Compound & Case & Method & Remark & Quadrupole coupling C_Q of ¹⁷O [MHz] \\
\hline
amorphous indium gallium zinc oxide with an atomic ratio of In:Ga:Zn = 10:1:1 & O atom (bonded to 4 In; 3.38 Å from the defect) at an O vacancy with one H 2.5 Å away (charge -1; as H on metal; the missing O was bonded to 3 In and 1 Ga; the metals nearest to the vacant site are Ga at 1.6 Å, In at 2.1 Å, In at 2.2 Å, In at 2.4 Å and In at 3.6 Å) & LAK on r2SCAN geometries & such values missed their lab check; a learned potential made the glass; the structure isn't a minimum in HSE06; metals trap two of the electrons, and in HSE06 such forms are almost never as stable as charge +1; the sign means little, as η is near 1 & 2.36 \\
amorphous In-Zn mixed oxide with a molar In-to-Zn ratio of 2:1 & O atom (bonded to 2 In and 1 Zn; 2.98 Å from the defect) at an O vacancy holding one H (charge -1; as H on metal; the missing O was bonded to 4 In; nearest metals In at 1.7 Å, In at 2.4 Å, In at 2.5 Å, In at 2.5 Å and Zn at 2.8 Å) & LAK on r2SCAN geometries & such values missed their lab check; a learned potential made the glass; it may ionize in a larger cell; metals trap two of the electrons, and in HSE06 such forms are almost never as stable as charge +1; includes a lasting rearrangement of the glass & 4.48 \\
amorphous In-Ga-Zn oxide (In:Ga:Zn = 5:1:3) & O atom (bonded to 1 In, 1 Ga and 2 Zn at 1.85 to 2.17 Å) (the higher in coupling of 2 such), defect-free, quenched sample 5 & r2SCAN with semicore states & such values missed their lab check; a learned potential made the glass & -2.08 \\
amorphous Ga-Zn mixed oxide with a molar Ga-to-Zn ratio of 2:1 & O atom (bonded to 3 Ga at 1.86 to 1.90 Å) (the lower in coupling of 2 such), pristine, quenched model 6 & LAK on r2SCAN geometries & such values missed their lab check; a learned potential made the glass & 4.98 \\
amorphous In-Ga mixed oxide with a molar In-to-Ga ratio of 2:1 & O atom (bonded to 3 In and 1 Ga; 3.73 Å from the defect) at an O vacancy holding one H (charge +1; as H on metal; the missing O was bonded to 2 In and 1 Ga; nearest metals Ga at 1.9 Å, In at 2.1 Å, In at 2.4 Å, Ga at 3.0 Å and In at 3.1 Å) & LAK on r2SCAN geometries & such values missed their lab check; a learned potential made the glass & 1.82 \\
amorphous Ga-Zn mixed oxide with a molar Ga-to-Zn ratio of 1:1 & O atom (bonded to 2 Ga and 1 Zn; 3.20 Å from the defect) at an O vacancy (charge 0; the missing O was bonded to 1 Ga and 3 Zn; nearest metals Zn at 1.6 Å, Zn at 1.6 Å, Zn at 1.9 Å, Ga at 2.2 Å and Ga at 3.2 Å) & LAK on r2SCAN geometries & such values missed their lab check; a learned potential made the glass & 5.16 \\
amorphous In-Ga-Zn oxide (In:Ga:Zn = 2:1:3) & O atom (bonded to 1 In and 3 Zn; 2.54 Å from the defect) at an O vacancy holding one H (charge +1; as H on metal; the missing O was bonded to 2 In and 2 Zn; nearest metals Zn at 1.8 Å, In at 2.0 Å, In at 2.5 Å, Zn at 2.7 Å and In at 3.5 Å) & LAK on r2SCAN geometries & such values missed their lab check; a learned potential made the glass & 1.41 \\
amorphous In-Ga mixed oxide with a molar In-to-Ga ratio of 1:5 & O atom (bonded to 3 Ga; 2.87 Å from the defect) at interstitial H (charge -1; as H on metal; nearest metals Ga at 1.6 Å, Ga at 2.3 Å, Ga at 2.4 Å, Ga at 2.8 Å and Ga at 3.0 Å) & LAK on r2SCAN geometries & such values missed their lab check; a learned potential made the glass; usually not the lowest form at this charge & 4.83 \\